We ran LAK on r2SCAN geometries on an In atom (bonded to 5 O at 2.07 to 2.18 Å) in amorphous indium gallium zinc oxide with an atomic ratio of In:Ga:Zn = 5:1:6 (defect-free, melt-quenched sample 4) (remark: such values missed their lab check, which had only other elements; a learned potential made the glass) and found that its quadrupole coupling C_Q of ¹¹⁵In is 226 MHz. When an In atom (bonded to 5 O; 3.83 Å from the defect) at an O vacancy (charge +2; the missing O was bonded to 2 In and 1 Ga; nearest metals In at 2.2 Å, Ga at 2.7 Å, Zn at 2.7 Å, In at 2.7 Å and Zn at 3.0 Å) in amorphous indium gallium zinc oxide with an atomic ratio of In:Ga:Zn = 2:1:1 is calculated with DFT (r2SCAN) (remark: such values missed their lab check, which had only other elements; a learned potential made the glass), the quadrupole coupling C_Q of ¹¹⁵In is -293 MHz and the field-gradient asymmetry η is 0.39.